{"formula": "Co5Fe7MnNi", "sg": "P4mm, No. 99", "xc": "PET-OMat-S (machine-learned potential)", "volume [A^3/atom]": 11.4}
{"formula": "CrFe2Si3", "sg": "Cmmm, No. 65", "xc": "GGA-PBEsol", "volume [A^3/atom]": 13.2}
{"formula": "GaHg2LiSe4", "sg": "I-4, No. 82", "xc": "PET-OMat-S+D3(BJ) (machine-learned potential)", "volume [A^3/atom]": 25.8}
{"formula": "CGaHf3", "sg": "Pm-3m, No. 221", "xc": "GGA-PBEsol", "volume [A^3/atom]": 17.0}
{"formula": "InIr2Sc", "sg": "Fm-3m, No. 225", "xc": "optB88-vdW", "volume [A^3/atom]": 16.8}
{"formula": "CuF6Pb", "sg": "P-3, No. 147", "xc": "GGA-PBEsol", "remark": "doubtful", "volume [A^3/atom]": 14.4}
{"formula": "Cu4ScTi", "sg": "P4/mmm, No. 123", "xc": "SOGGA", "volume [A^3/atom]": 13.6}
{"formula": "Al5AuMoW", "sg": "Pmm2, No. 25", "xc": "r2SCAN meta-GGA", "volume [A^3/atom]": 15.1}